Computed values

crystal; space group; case; method; remark; result
normal spinel MgAl2O4; -; Mg-site Ir; DFT (r2SCAN); the spin is unsure; "unpaired electron count at charge +3 0.0; unpaired electron count at charge +2 1; unpaired electron count at charge +1 2; unpaired electron count at charge 0 3; unpaired electron count at charge -2 1; unpaired electron count at charge -3 0.0"
LaF3 (0001) surface; -; ligand transfer F* + SiBr(CH3)3 → Br* + SiF(CH3)3, which hands Br to a top La atom (originally bonded to 9 F), 1.33 nm² surface cell; rev-vdW-DF2//r²SCAN+rVV10; r2SCAN+rVV10 missed its lab check on barriers; "reaction barrier with respect to the adsorbed reactant 0.77 eV; energy of the transition state relative to the isolated reactants 0.27 eV; reverse barrier from the adsorbed products 0.40 eV"
Pd2Si; #189; V_Si–He complex, ground-state Si site, CN of He = 9 Pd, including the cost of creating the vacancy, He from the gas phase, removed Si to its elemental standard state; DFT (r2SCAN); not checked against measurements; "solution energy without ZPE correction 3.56 eV; solution energy E_sol including zero-point energy 3.63 eV"
C diffusion along the Σ11 (113)[1-10] symmetric tilt grain boundary in bcc Mo; -; -; DFT (r2SCAN); this method missed its lab check; segregation energy referenced to the solute's lowest-energy site in bulk Mo (negative values favor segregation) -3.07 eV
S/Ge(100), coverage 6.3 S nm⁻², adsorbed on the clean p(2×2) buckled-dimer reconstruction; -; reaction H2S(g) → S(surface) + H2(g), 1.28 nm² surface cell; HSE06//r²SCAN+rVV10; "r2SCAN+rVV10 missed its lab check on metals; a rebuilt layer, which a real surface needn't reach"; mean differential reaction energy over the range from zero to this coverage -0.74 eV
bare (0001) face of beta-Si3N4; -; "surface Si atom (bonded to 3 N, and to N of the adsorbate; 0.2 Å below the adsorbate-free surface's top heavy atom) beside reacted SiH2(NEt2)2 (split into C8H21N2Si (on N and Si) and H (on Si)), adsorbate coverage of 0.67 per nm²"; PBEsol ΔSCF on r²SCAN+rVV10 geometries; "its lab check passed, but had no case like this; the surface is metastable, as it has a lower form; other products may be lower"; "Si 2p3/2 binding energy (referenced to the vacuum level of the adsorbate-free surface, calibrated to one measured line) 107.00 eV; ΔBE(Si 2p3/2) vs. the substrate peak 0.27 eV"
InN; P63mc; wurtzite structure, in shear on (0001) along [1-100], other stresses relaxed; DFT (r2SCAN); -; initial shear modulus 51 GPa
a single W adatom on Cu(100) with W in a quarter of its top layer; -; -; r²SCAN+rVV10; "this method missed its lab check on metal adatoms; the adatom is metastable, as it's lower once it enters or rearranges the surface; the adatom is partly embedded, or the surface buckles under it; the added element's arrangement is assumed"; adsorption energy referenced to the isolated gas-phase atom (negative if bound) -6.463 eV
HfZrO4; #65; Hf-site Gd; DD-RSH-CAM; -; gadolinium displacement from the lattice site in the +1 charge state 0.04 angstrom
zinc-blende GaAs; -; C–vacancy complex (C_As–Va_As), total magnetic moment 1 μB for q = +1 and 0 μB for q = 0; HISS; "one charge is never the lowest (negative U); such values missed their lab check"; reorganization energy in charge state 0, from the optimized geometry of charge state +1 0.66 eV
gaseous SiHI2OCH(CH3)2; -; -; ωB97X-D3(BJ); -; molecular dipole moment 1.70 D
baddeleyite-type HfO2; -; S–Cu complex (S_O–Cu_i), charge +2, spin 1/2, on the O site with 3 Hf at a mean 2.08 Å, about C1 symmetry, nucleus: O with 3 Hf at 2.08 to 2.10 Å, 4.67 Å from the atom with the most spin; hybrid DFT (HSE06); -; p-projected spin magnetization within the atom's PAW sphere 0.010 electrons
unsupported 8-cation-layer (001) slab cleaved from ferroelectric o-ZrO2 (Pca21); -; polar axis: c, supercell: 1×2, negative-to-positive face transfer: 1 O²⁻ per 53 Å²; LDA on r²SCAN+rVV10 geometries; "not checked against measurements; rough, as the bare film leaves this phase"; energy change ΔE on adding charges to the faces of the bare film, per pair (negative if exothermic) 2.679 eV
added Be atom in a-Ta40W35Si25; -; relaxed from the largest voids, site-averaged; DFT (r2SCAN); "not checked against measurements; a learned potential made the glass; the glass settled further at some sites"; insertion energy relative to bulk Be -0.14 eV
Zn monomer on bare RuAl(110); -; unreacted adsorbed state; r²SCAN+rVV10; "this method missed its lab check; the program warned about an electronic state; the slab's magnetism may be an artefact"; adsorption energy relative to the isolated gas-phase atom (positive = exothermic) 1.99 eV
OsAl; #221; Al-site Ti; DFT (r2SCAN); not checked against measurements; heat of solution of titanium (references: bulk Ti and bulk Al) -0.99 eV